DFT results

When monoclinic SnSiO4 (space group C2) (-1.2% equibiaxial strain in (010)) is calculated with PBE, the cell volume per atom is 18.1 Å³ per atom.

We ran PET-OMat-S (machine-learned potential) on orthorhombic Fe2LiNaF6 (space group Amm2) (uniaxially strained by -2% along [001]) (remark: doubtful: it relaxed to a cell whose proportions differ from the given one's by over 8%) and found that its cell volume per atom is 11.7 Å³ per atom.